Compound  Space group  Case  Method  Third-order force as a percentage of the second-order force for classical thermal displacements  Four-phonon percentage of the total scattering rate of heat-carrying phonons  Coherences' conductivity κ$_{C}$ as a percentage of total lattice thermal conductivity
monoclinic Ga$_{2}$Te$_{5}$ (digallium pentatelluride)  No. 12  at a temperature of 300 K  r2SCAN+rVV10  19  10  2
rhombohedral FeMg$_{2}$O$_{6}$Sb  No. 146  at a temperature of 300 K  r2SCAN+U  14  3  2